First-principles data

Q: What does LDA give for Mg2SbS2 [P63/mmc]?
A: The cell volume per atom is 22.6 Å3/atom.

Q: What does PBEsol give for ordered Ni2Ge0.5Si0.5 [P-6]?
A: The cell volume per atom is 11.1 Å3/atom.